Relaxed structures from a DFT study of HCl adsorbed on Si-terminated PtSi(011) (axes b < a < c) precovered with 10.1 Si per nm²

They can include metastable forms and reference structures, such as a clean host or a free molecule. Learned potentials proposed many of the starting structures, and made any amorphous part.

A slab (ClHPt48Si64), relaxed in rev-vdW-DF2 with the first 48 atoms held:
114
Lattice="13.2958 0 0 -5.9615 11.8844 0 0 0 25" pbc="T T F"
Si 6.135 1.099 6
Si 12.101 1.52 6
Si 1.321 4.07 6
Si 7.286 4.491 6
Si -3.494 7.041 6
Si 2.472 7.462 6
Si 4.988 10.012 6
Si -2.342 10.433 6
Pt 3.877 0.831 6.859
Pt 8.06 2.352 6.859
Pt -0.938 3.802 6.859
Pt 3.245 5.323 6.859
Pt 7.544 6.773 6.859
Pt -1.569 8.294 6.859
Pt 2.729 9.744 6.859
Pt 6.912 11.265 6.859
Pt 10.164 0.376 7.21
Pt 1.167 1.826 7.21
Pt 5.35 3.347 7.21
Pt 9.648 4.797 7.21
Pt 0.535 6.318 7.21
Pt 4.834 7.768 7.21
Pt -4.279 9.289 7.21
Pt 0.019 10.739 7.21
Si 7.906 0.108 8.069
Si 10.422 2.658 8.069
Si 3.091 3.079 8.069
Si 5.607 5.629 8.069
Si -1.723 6.051 8.069
Si 0.793 8.601 8.069
Si 6.758 9.022 8.069
Si -4.021 11.572 8.069
Si 4.608 0.151 9.099
Si 7.124 2.701 9.099
Si -0.206 3.122 9.099
Si 2.31 5.672 9.099
Si 8.275 6.093 9.099
Si -2.505 8.643 9.099
Si 3.461 9.065 9.099
Si 5.977 11.615 9.099
Pt 0.567 0.984 9.958
Pt 4.866 2.433 9.958
Pt 9.049 3.955 9.958
Pt 0.051 5.405 9.958
Pt 4.234 6.926 9.958
Pt 8.533 8.376 9.958
Pt -0.58 9.897 9.958
Pt 3.719 11.347 9.958
Pt 6.972 0.458 10.338
Pt 11.157 1.998 10.273
Pt 2.171 3.449 10.281
Pt 6.337 4.949 10.281
Pt -2.641 6.415 10.281
Pt 1.547 7.937 10.275
Pt 5.839 9.394 10.283
Pt -3.285 10.912 10.332
Si 8.888 1.7 11.219
Si -1.904 4.255 11.211
Si 4.082 4.656 11.229
Si 6.574 7.217 11.175
Si -0.691 7.619 11.175
Si 1.767 10.2 11.231
Si 7.754 10.635 11.246
Si 2.879 1.302 11.256
Si -0.407 1.243 12.223
Si 5.431 1.635 12.218
Si 8.061 4.169 12.206
Si 0.69 4.695 12.217
Si 3.334 7.151 12.23
Si 9.215 7.629 12.199
Si -1.552 10.121 12.176
Si 4.406 10.613 12.219
Pt 10.601 1.028 12.886
Pt 1.456 2.566 12.903
Pt 5.784 3.893 12.899
Pt 9.971 5.474 12.887
Pt 1.064 6.969 12.938
Pt 5.263 8.47 12.937
Pt -3.784 9.901 13.022
Pt 0.299 11.406 13.019
Pt -1.667 7.84 13.414
Pt 7.905 1.98 13.529
Pt -1.239 3.557 13.521
Pt 3.127 4.959 13.539
Pt 7.239 6.355 13.471
Pt 2.565 9.447 13.494
Pt 6.709 10.947 13.541
Pt 3.455 0.585 13.62
Si 7.565 8.66 14.077
Si 0.228 9.177 14.339
Si 9.721 3.416 14.489
Si 2.764 11.71 14.51
Si 1.248 0.376 14.604
Si 3.986 2.781 14.555
Si -0.787 5.751 14.559
Si 4.967 6.273 14.554
Si 0.44 2.531 15.244
Si 6.285 2.95 15.246
Si 8.898 5.557 15.236
Si -1.047 11.264 15.17
Si 10.961 0.271 15.252
Si 1.494 6.018 15.271
Si 4.204 8.457 15.26
Si -2.676 9.29 15.299
Si -2.487 6.917 15.815
Si -5.009 10.121 15.817
Si 6.897 0.696 15.857
Si 2.303 3.879 15.943
Si 11.464 2.481 15.981
Si 6.658 5.225 15.986
Si 1.883 8.319 15.959
Si 5.841 10.118 16.006
H 9.945 3.134 17.627
Cl 8.901 3.356 18.422

A slab (ClHPt48Si64), relaxed in rev-vdW-DF2 with the first 48 atoms held:
114
Lattice="13.2958 0 0 -5.9615 11.8844 0 0 0 25" pbc="T T F"
Si 6.135 1.099 6
Si 12.101 1.52 6
Si 1.321 4.07 6
Si 7.286 4.491 6
Si -3.494 7.041 6
Si 2.472 7.462 6
Si 4.988 10.012 6
Si -2.342 10.433 6
Pt 3.877 0.831 6.859
Pt 8.06 2.352 6.859
Pt -0.938 3.802 6.859
Pt 3.245 5.323 6.859
Pt 7.544 6.773 6.859
Pt -1.569 8.294 6.859
Pt 2.729 9.744 6.859
Pt 6.912 11.265 6.859
Pt 10.164 0.376 7.21
Pt 1.167 1.826 7.21
Pt 5.35 3.347 7.21
Pt 9.648 4.797 7.21
Pt 0.535 6.318 7.21
Pt 4.834 7.768 7.21
Pt -4.279 9.289 7.21
Pt 0.019 10.739 7.21
Si 7.906 0.108 8.069
Si 10.422 2.658 8.069
Si 3.091 3.079 8.069
Si 5.607 5.629 8.069
Si -1.723 6.051 8.069
Si 0.793 8.601 8.069
Si 6.758 9.022 8.069
Si -4.021 11.572 8.069
Si 4.608 0.151 9.099
Si 7.124 2.701 9.099
Si -0.206 3.122 9.099
Si 2.31 5.672 9.099
Si 8.275 6.093 9.099
Si -2.505 8.643 9.099
Si 3.461 9.065 9.099
Si 5.977 11.615 9.099
Pt 0.567 0.984 9.958
Pt 4.866 2.433 9.958
Pt 9.049 3.955 9.958
Pt 0.051 5.405 9.958
Pt 4.234 6.926 9.958
Pt 8.533 8.376 9.958
Pt -0.58 9.897 9.958
Pt 3.719 11.347 9.958
Pt 6.975 0.462 10.332
Pt 11.156 1.998 10.276
Pt 2.171 3.45 10.281
Pt 6.338 4.949 10.28
Pt -2.642 6.413 10.279
Pt 1.548 7.938 10.273
Pt 5.838 9.392 10.282
Pt -3.288 10.912 10.333
Si 8.889 1.699 11.225
Si -1.908 4.256 11.21
Si 4.082 4.657 11.23
Si 6.575 7.216 11.178
Si -0.693 7.62 11.17
Si 1.772 10.199 11.233
Si 7.753 10.634 11.242
Si 2.881 1.303 11.257
Si -0.407 1.248 12.222
Si 5.432 1.637 12.22
Si 8.065 4.167 12.209
Si 0.689 4.691 12.214
Si 3.33 7.152 12.23
Si 9.215 7.631 12.201
Si -1.561 10.119 12.172
Si 4.402 10.618 12.224
Pt 10.602 1.033 12.899
Pt 1.461 2.566 12.905
Pt 5.785 3.896 12.896
Pt 9.973 5.477 12.892
Pt 1.058 6.965 12.924
Pt 5.259 8.471 12.935
Pt -3.788 9.906 13.028
Pt 0.296 11.397 12.986
Pt -1.673 7.847 13.407
Pt 7.901 1.976 13.536
Pt -1.234 3.556 13.516
Pt 3.128 4.964 13.542
Pt 7.24 6.356 13.478
Pt 2.559 9.451 13.51
Pt 6.709 10.946 13.527
Pt 3.462 0.586 13.621
Si 7.563 8.662 14.079
Si 0.223 9.184 14.33
Si 9.724 3.413 14.509
Si 2.762 11.713 14.525
Si 1.246 0.381 14.595
Si 3.985 2.782 14.56
Si -0.785 5.756 14.551
Si 4.966 6.274 14.555
Si 0.416 2.53 15.243
Si 6.284 2.95 15.245
Si 8.905 5.563 15.236
Si -1.018 11.273 15.164
Si 10.961 0.278 15.26
Si 1.495 6.021 15.267
Si 4.222 8.461 15.26
Si -2.653 9.306 15.311
Si -2.479 6.927 15.809
Si -4.989 10.126 15.808
Si 6.903 0.708 15.889
Si 2.288 3.872 15.934
Si 11.442 2.495 16.008
Si 6.659 5.228 15.977
Si 1.902 8.312 15.951
Si 5.858 10.126 15.999
H 0.672 9.377 17.66
Cl -0.192 9.927 18.509

A slab (ClHPt48Si64), relaxed in rev-vdW-DF2 with the first 48 atoms held:
114
Lattice="13.2958 0 0 -5.9615 11.8844 0 0 0 25" pbc="T T F"
Si 6.135 1.099 6
Si 12.101 1.52 6
Si 1.321 4.07 6
Si 7.286 4.491 6
Si -3.494 7.041 6
Si 2.472 7.462 6
Si 4.988 10.012 6
Si -2.342 10.433 6
Pt 3.877 0.831 6.859
Pt 8.06 2.352 6.859
Pt -0.938 3.802 6.859
Pt 3.245 5.323 6.859
Pt 7.544 6.773 6.859
Pt -1.569 8.294 6.859
Pt 2.729 9.744 6.859
Pt 6.912 11.265 6.859
Pt 10.164 0.376 7.21
Pt 1.167 1.826 7.21
Pt 5.35 3.347 7.21
Pt 9.648 4.797 7.21
Pt 0.535 6.318 7.21
Pt 4.834 7.768 7.21
Pt -4.279 9.289 7.21
Pt 0.019 10.739 7.21
Si 7.906 0.108 8.069
Si 10.422 2.658 8.069
Si 3.091 3.079 8.069
Si 5.607 5.629 8.069
Si -1.723 6.051 8.069
Si 0.793 8.601 8.069
Si 6.758 9.022 8.069
Si -4.021 11.572 8.069
Si 4.608 0.151 9.099
Si 7.124 2.701 9.099
Si -0.206 3.122 9.099
Si 2.31 5.672 9.099
Si 8.275 6.093 9.099
Si -2.505 8.643 9.099
Si 3.461 9.065 9.099
Si 5.977 11.615 9.099
Pt 0.567 0.984 9.958
Pt 4.866 2.433 9.958
Pt 9.049 3.955 9.958
Pt 0.051 5.405 9.958
Pt 4.234 6.926 9.958
Pt 8.533 8.376 9.958
Pt -0.58 9.897 9.958
Pt 3.719 11.347 9.958
Pt 6.972 0.457 10.338
Pt 11.156 1.997 10.274
Pt 2.171 3.449 10.28
Pt 6.339 4.951 10.28
Pt -2.642 6.414 10.277
Pt 1.547 7.937 10.275
Pt 5.838 9.391 10.281
Pt -3.285 10.912 10.334
Si 8.886 1.701 11.221
Si -1.903 4.255 11.206
Si 4.081 4.658 11.226
Si 6.575 7.216 11.185
Si -0.692 7.619 11.173
Si 1.767 10.2 11.232
Si 7.754 10.634 11.238
Si 2.876 1.302 11.261
Si -0.408 1.246 12.221
Si 5.425 1.631 12.218
Si 8.06 4.172 12.207
Si 0.692 4.695 12.216
Si 3.331 7.151 12.229
Si 9.218 7.634 12.202
Si -1.552 10.124 12.176
Si 4.403 10.617 12.22
Pt 10.598 1.037 12.894
Pt 1.456 2.566 12.906
Pt 5.783 3.891 12.888
Pt 9.971 5.478 12.88
Pt 1.062 6.97 12.937
Pt 5.256 8.467 12.935
Pt -3.782 9.907 13.025
Pt 0.299 11.407 13.019
Pt -1.667 7.845 13.409
Pt 7.902 1.986 13.536
Pt -1.234 3.553 13.51
Pt 3.125 4.958 13.535
Pt 7.234 6.361 13.496
Pt 2.562 9.451 13.497
Pt 6.704 10.944 13.515
Pt 3.449 0.588 13.628
Si 7.566 8.673 14.088
Si 0.225 9.18 14.342
Si 9.735 3.4 14.5
Si -0.789 5.752 14.55
Si 2.768 11.713 14.511
Si 1.237 0.354 14.608
Si 3.978 2.785 14.556
Si 4.953 6.28 14.55
Si 0.42 2.517 15.238
Si 6.277 2.956 15.24
Si 8.924 5.552 15.208
Si -1.048 11.269 15.173
Si 10.965 0.279 15.252
Si 1.49 6.017 15.27
Si 4.198 8.46 15.265
Si -2.685 9.291 15.3
Si -2.483 6.921 15.819
Si 6.899 0.703 15.859
Si 2.284 3.87 15.933
Si -5.018 10.101 15.861
Si 11.447 2.493 16.01
Si 6.662 5.229 15.966
Si 1.878 8.318 15.964
Si 5.845 10.12 15.981
H 7.346 6.714 17.523
Cl 7.806 7.734 18.279

A slab (ClHPt48Si64), relaxed in rev-vdW-DF2 with the first 48 atoms held:
114
Lattice="13.2958 0 0 -5.9615 11.8844 0 0 0 25" pbc="T T F"
Si 6.135 1.099 6
Si 12.101 1.52 6
Si 1.321 4.07 6
Si 7.286 4.491 6
Si -3.494 7.041 6
Si 2.472 7.462 6
Si 4.988 10.012 6
Si -2.342 10.433 6
Pt 3.877 0.831 6.859
Pt 8.06 2.352 6.859
Pt -0.938 3.802 6.859
Pt 3.245 5.323 6.859
Pt 7.544 6.773 6.859
Pt -1.569 8.294 6.859
Pt 2.729 9.744 6.859
Pt 6.912 11.265 6.859
Pt 10.164 0.376 7.21
Pt 1.167 1.826 7.21
Pt 5.35 3.347 7.21
Pt 9.648 4.797 7.21
Pt 0.535 6.318 7.21
Pt 4.834 7.768 7.21
Pt -4.279 9.289 7.21
Pt 0.019 10.739 7.21
Si 7.906 0.108 8.069
Si 10.422 2.658 8.069
Si 3.091 3.079 8.069
Si 5.607 5.629 8.069
Si -1.723 6.051 8.069
Si 0.793 8.601 8.069
Si 6.758 9.022 8.069
Si -4.021 11.572 8.069
Si 4.608 0.151 9.099
Si 7.124 2.701 9.099
Si -0.206 3.122 9.099
Si 2.31 5.672 9.099
Si 8.275 6.093 9.099
Si -2.505 8.643 9.099
Si 3.461 9.065 9.099
Si 5.977 11.615 9.099
Pt 0.567 0.984 9.958
Pt 4.866 2.433 9.958
Pt 9.049 3.955 9.958
Pt 0.051 5.405 9.958
Pt 4.234 6.926 9.958
Pt 8.533 8.376 9.958
Pt -0.58 9.897 9.958
Pt 3.719 11.347 9.958
Pt 6.974 0.459 10.335
Pt 11.155 1.998 10.276
Pt 2.171 3.452 10.278
Pt 6.339 4.95 10.282
Pt -2.641 6.414 10.28
Pt 1.546 7.936 10.276
Pt 5.838 9.393 10.282
Pt -3.286 10.91 10.33
Si 8.888 1.7 11.223
Si -1.908 4.256 11.211
Si 4.081 4.658 11.232
Si 6.575 7.217 11.179
Si -0.692 7.619 11.177
Si 1.773 10.198 11.229
Si 7.754 10.634 11.241
Si 2.88 1.302 11.25
Si -0.411 1.245 12.22
Si 5.438 1.63 12.216
Si 8.065 4.17 12.209
Si 0.687 4.696 12.217
Si 3.332 7.151 12.232
Si 9.213 7.629 12.201
Si -1.557 10.12 12.174
Si 4.407 10.617 12.222
Pt 10.6 1.034 12.897
Pt 1.454 2.565 12.894
Pt 5.784 3.892 12.892
Pt 9.973 5.479 12.893
Pt 1.064 6.969 12.938
Pt 5.262 8.468 12.937
Pt -3.786 9.903 13.024
Pt 0.303 11.393 12.997
Pt -1.669 7.85 13.416
Pt 7.902 1.981 13.535
Pt -1.235 3.559 13.518
Pt 7.236 6.356 13.483
Pt 2.569 9.45 13.499
Pt 6.709 10.947 13.527
Pt 3.458 0.585 13.61
Pt 3.129 4.956 13.552
Si 7.565 8.664 14.082
Si 0.228 9.187 14.337
Si 3.993 2.781 14.53
Si 9.723 3.416 14.512
Si 2.761 11.715 14.517
Si 1.245 0.386 14.594
Si -0.792 5.756 14.557
Si 4.96 6.282 14.562
Si 0.413 2.534 15.238
Si 6.282 2.95 15.247
Si 8.9 5.566 15.238
Si -1.032 11.291 15.166
Si 10.959 0.28 15.258
Si 1.485 6.035 15.276
Si 4.203 8.467 15.264
Si -2.66 9.312 15.306
Si -2.485 6.933 15.813
Si -4.996 10.136 15.813
Si 6.9 0.709 15.887
Si 2.277 3.885 15.921
Si 11.441 2.495 16.01
Si 6.653 5.23 15.979
Si 1.88 8.335 15.967
Si 5.851 10.126 15.995
H 3.275 2.195 17.384
Cl 3.573 1.103 18.066
